When Al₂Ga₂SiO₈ (C2/m) is calculated with MACE-MPA-0 (machine-learned potential), the cell volume per atom is 10.2 Å^3/atom.